r²SCAN predicts that Nb3VNi8 (Immm) (remark: doubtful: the cell and its end members may not have kept one structure) has an energy of mixing from NbNi2 and VNi2 in the I4/mmm structure of 11.14 meV/atom.